Crystal & Space group & Case & Functional & Result & measured \\
\hline
(010)-oriented C54 TiSi$_{2}$ surface & - & thickness t = 10.3 Å & AM05 & work function 4.41 eV & TiSi2 (Fddd): work function 3.95 eV \\
VFe2Al & Fm-3m & neutral Fe-on-Al antisite, 32-atom cell, from the pure elements & DFT-PBEsol & formation energy 1.69 eV & - \\